According to r²SCAN, Ag4Al in Immm has a bulk modulus of 107 GPa.